EAM (force field) gives the (110) surface of Ta2W2Mo (I4mm) (9.1 Å film) a γ_surf of 2.22 J/m^2.
DFT (LDA) gives a 2D sheet of trigonal HfTe₂ (P-3m1, no. 164) (thickness of 4 layers) an average DOS within approximately ±0.2 eV of the Fermi level of 0.301 states/eV per atom.
DFT-PBE gives the (10-10) surface plane of trigonal Zr₃CN₂ (P-3m1, no. 164) (8.5 Å thick film) an electron work function of 3.62 eV.
DFT-PBE gives the (111) surface of Mo (Im-3m) (8.2 Å film) an average DOS within approximately ±0.2 eV of the Fermi level of 0.762 states/eV per atom.
DFT-PBEsol gives the (010) surface plane of orthorhombic SrCaSi (Pnma, no. 62) (4.9 Å thick film) a γ_surf of 0.61 J/m^2.
DFT-PBEsol gives the (101) surface of SrCu2S2 (I4/mmm) (10.7 Å film) a mean nearest-neighbour (NN) spacing of 2.425 angstrom, a film thickness measured between the outermost atomic centers of 9.754 angstrom and a shortest nearest-neighbor distance of 2.237 angstrom.
DFT-PBEsol predicts that a neutral Zn vacancy (site 1 of 2) in Zn2GaAl3O8 (P1) (28-atom cell, from the pure elements) has a formation energy of 5.76 eV.
PET-OMat-S+D3(BJ) (machine-learned potential) predicts that a neutral selenium vacancy (site 1 of 3) in trigonal ordered In₀.₅Ga₀.₅Se₀.₇₅Te₀.₂₅ (P3m1, no. 156) (supercell size: 32 atoms, reference: pure elements) has a formation energy of 2.24 eV.